First-principles data

Within DD-PBE0, interstitial H in amorphous In-Zn oxide (In:Zn = 1:5) (Fermi level at the conduction band minimum, against ½H2) (remark: a learned potential made the glass; not checked against measurements; some of its traps are shallow in r2SCAN, and may ionise in a larger cell) is found to have a standard deviation over sites of the formation energy (charge -1) of 0.34 eV.

Within HISS, O-site vacancy in amorphous quaternary In–Mg–Zn–O, In:Mg:Zn = 3:1:2 (EF at the CBM, referenced to ½O₂) (remark: a learned potential made the glass; not checked against measurements; some of its traps are shallow in r2SCAN, and may ionise in a larger cell) is found to have a standard deviation over sites of the formation energy (charge 0) of 0.48 eV.

Within r²SCAN, an O vacancy in amorphous Sn-Zn oxide (Sn:Zn = 1:2) (Fermi level at the conduction band minimum, against ½O2) (remark: a learned potential made the glass; not checked against measurements; some of its traps are shallow in r2SCAN, and may ionise in a larger cell) is found to have a standard deviation over sites of the formation energy (charge 0) of 0.31 eV.